DFT results

Compound & Space group & Case & Method & Remark & Result \\
\hline
Sc5SeS4 & R-3m & - & BLYP & - & density of states within about 0.4 eV of the Fermi level 0.587 states/eV per atom \\
TaV$_{3}$Co$_{2}$ intermetallic & Fmm2, no. 42 & - & HSE06 & - & density of states within about 0.4 eV of the Fermi level 0.676 states/eV per atom; energy of mixing from Ta2Co and V2Co in the I4/mcm structure 27.55 meV/atom \\
TiTa$_{3}$W$_{2}$N$_{6}$ (titanium tantalum tungsten nitride) & P3m1, no. 156 & neutral N-site vacancy (VN) (site 1 of 6), 48-atom supercell & PBEsol & - & density of states within about 0.4 eV of the Fermi level 0.379 states/eV per atom; spin polarisation near the Fermi level -1.29 %; net spin moment of the cell 0.384 μB; largest spin moment on one atom 0.061 μB \\
Pt$_{2}$Ge (platinum germanide) & P31m, no. 157 & Ti-for-Ge substitution (TiGe) (site 1 of 2), 1 in every 9 substituted & PBEsol & - & density of states within about 0.4 eV of the Fermi level 0.262 states/eV per atom \\
Ti$_{2}$W intermetallic & P$\bar{3}$m1, no. 164 & neutral Ti-on-W antisite (TiW), 27-atom supercell & r2SCAN & - & density of states within about 0.4 eV of the Fermi level 1.333 states/eV per atom \\
ordered Sn$_{0.2}$Ge$_{0.8}$ & Imma, no. 74 & Sb-for-Sn substitution (SbSn), 1 in every 6 substituted & LDA & - & density of states within about 0.4 eV of the Fermi level 0.189 states/eV per atom \\
Pd2In3 & P-3m1 & Ni substituting for In (6-fold site), 1 in 18 & vdW-DF-cx & - & density of states within about 0.4 eV of the Fermi level 0.455 states/eV per atom \\
Nb3W4Mo & P4/mmm & neutral Nb vacancy (site 2 of 2), 32-atom cell & HSE06 & - & density of states within about 0.4 eV of the Fermi level 0.509 states/eV per atom \\
WMoRu$_{3}$Co$_{3}$ intermetallic & P$\bar{6}$m2, no. 187 & Ni-for-Ru substitution (NiRu), 1 in every 9 substituted & SG4 & - & density of states within about 0.4 eV of the Fermi level 0.906 states/eV per atom \\
Co2Zr3Si4 & C2/m & Sc substituting for Zr (13-fold site), 1 in 9 & vdW-DF2 & - & density of states within about 0.4 eV of the Fermi level 0.637 states/eV per atom \\
W$_{2}$TiVO$_{8}$ (tungsten titanium vanadium oxide) & P2/m, no. 10 & neutral O-site vacancy (v$_{\mathrm{O}}$) (next to 2 Ti and 1 W), 24-atom supercell & r²SCAN+D3(BJ) & not the ground state & density of states within about 0.4 eV of the Fermi level 0.351 states/eV per atom; spin polarisation near the Fermi level 44.87 %; net spin moment of the cell 8.003 μB; largest spin moment on one atom 1.765 μB \\
Ni$_{2}$B (nickel boride) & Fm$\bar{3}$m, no. 225 & - & HSE06 & - & density of states within about 0.4 eV of the Fermi level 0.266 states/eV per atom \\